First-principles data

compound  symmetry  system  functional  remark  result
AgHg2InTeSe3  Cm, #8  -  LAK  doubtful: it includes the strain energy of another functional's geometry  mixing enthalpy with respect to I-42m AgHg2InSe4 and I-42m AgHg2InTe4 5.808 meV/atom
cesium rubidium lithium phosphide Cs3RbLi2P2  Pm, #6  under uniaxial strain of +1.5% in the [100] direction  r2SCAN  -  static dielectric constant 13.7
Ti3MoSi2  P-3m1  -  PET-OMat-S (machine-learned potential)  without LO-TO splitting  ω_max(Γ) 375 1/cm
Nb-Ru compound Nb2Ru3  I4/mmm, #139  -  SCAN+rVV10  -  volume per atom 15.4 Å^3/atom
ScAlN2  R-3m  at 7.5 GPa  r2SCAN  -  cell parameter a 3.009 Å; length of lattice vector c 14.63 Å; theoretical density 4.340 g/cm^3; mean nearest-neighbour (NN) spacing 2.094 Å; shortest N–X distance (X in the first shell) 2.064 Å; largest N–ligand distance in the first coordination shell 2.184 Å
Ti-Cu compound Ti3Cu  Pm-3n, #223  -  r2SCAN  -  theoretical density 5.578 g/cm^3; mean nearest-neighbour (NN) spacing 2.562 Å; cell parameter a 4.978 Å; Cu-site bond length averaged over the 12 nearest neighbours 2.783 Å
Y3Zr3Sb5As  Cm, #8  -  PET-MAD-S 1.6 (machine-learned potential)  -  formation energy per atom -1.13 eV atom⁻¹
Cd2SSe  I4_1/amd, #141  pressure: 2 GPa  vdW-DF2  -  volume per atom 23.7 Å^3/atom